DFT-PBEsol predicts that CoPt₂Ni₅ in I4/mmm, tetragonal (under uniaxial strain of +1.5% in the [001] direction) has a mean lateral strain ε_lat of -0.542 %. DFT-HSE06 predicts that Ga2TeSe4 in I4/m (+2% uniaxial strain along [001]) has a mean lateral strain ε_lat of -0.306 %.